Computed values

When AgBr (Fm-3m) is measured, the bulk modulus is 40.6 GPa (rock salt, 298 K, adiabatic, ultrasonic pulse). rock-salt AgBr (space group Fm-3m) was studied in HSE06 hybrid DFT, where its compression modulus equals 38 GPa.
As measured, Zn (P63/mmc) has a bulk modulus of 72 GPa (293 K). hexagonal close-packed Zn was studied in HSEsol, Reuss's bound, as under hydrostatic pressure, where its compression modulus equals 66 GPa.
As measured, Mo (Im-3m) has a bulk modulus of 273 GPa (bcc). Within PET-OMat, Reuss's bound at 300 K, on a structure that the potential relaxed and DFT didn't, cubic Mo (space group No. 229) is found to have a compression modulus of 241 GPa.
When Ti2GaN (P63/mmc) is measured, the bulk modulus is 189 GPa (hexagonal, fit to compression data up to about 50 GPa). Within r2SCAN0, hexagonal Ti₂GaN (space group No. 194) is found to have a compression modulus of 189 GPa.